DFT results

hybrid DFT (HSE06) gives As_Se (site 1 of 2) in ordered HgS₀.₂₅Se₀.₇₅ (space group Pmm2) (1 in 12) a theoretical gap between filled and empty levels of 0.000 eV.
DFT (LDA) gives Zn substituting for B (site 1 of 3) in AlBN2 (space group Imm2) (12.5% Zn) a theoretical gap between filled and empty levels of 0.000 eV.
DFT (LDA) gives Br substituting for Te (6-fold site) in Sn2Sb2STe4 (space group P-3m1) (1 in 16) a theoretical gap between filled and empty levels of 0.000 eV.
hybrid DFT (HSE06) gives Si_W in zinc tungstate (ZnWO₄) (space group P2/c) (1 in 4) a theoretical gap between filled and empty levels of 2.361 eV, a net spin moment of the cell of 2 μB and a largest spin moment on one atom of 0.720 μB.
PBE0 gives As_O (site 1 of 3) in magnesium orthovanadate (Mg₃V₂O₈) (space group Cmce) (1 in 16) a theoretical gap between filled and empty levels of 1.691 eV, a net spin moment of the cell of 1 μB and a largest spin moment on one atom of 0.409 μB.
DFT-PBEsol predicts that Bi_As (next to 3 Ag) in Sr₂AgCuAs₂ (space group P6̄m2) (1 in 24) has a theoretical gap between filled and empty levels of 0.000 eV.
HISS predicts that YPdAs (space group P31m) has a theoretical gap between filled and empty levels of 0.127 eV.
r²SCAN+D3(BJ) gives a neutral Sb vacancy (site 1 of 6) in In5Ga2AsSb6 (space group Cm) (42-atom cell) a theoretical gap between filled and empty levels of 0.000 eV.
r²SCAN+rVV10 predicts that Pb_In (site 1 of 4) in ordered InSe₀.₇₅S₀.₂₅ (space group R3m) (1 in 16) (remark: doubtful: the moment doesn't fit the electron count, so bands are partly filled on this k-mesh) has a theoretical gap between filled and empty levels of 0.000 eV.
hybrid DFT (HSE06) predicts that Zr_La in La₂FeSnO₆ (space group R3̄) (1 in 6) (remark: not the ground state) has a theoretical gap between filled and empty levels of 1.821 eV, a net spin moment of the cell of 13 μB and a largest spin moment on one atom of 4.149 μB.
DFT-PBEsol predicts that Ag_Hg in CdHg₂S₃ (space group Cmc2₁) (1 in 12) has a theoretical gap between filled and empty levels of 0.000 eV.
DFT (LDA) predicts that Rh_Ta in tantalum tetratelluride (TaTe₄) (space group C2/c) (1 in 6) has a theoretical gap between filled and empty levels of 0.000 eV.